| Crystal | Space group | Method | Remark | Alloy formation enthalpy from the P2/m parent compounds Ta₅Nb and Ta₅V [meV atom⁻¹] |
|---|---|---|---|---|
| monoclinic Ta-Nb-V compound Ta₁₀NbV | #12 | DFT-LDA | doubtful: it includes the strain energy of another functional's geometry | 2.483 |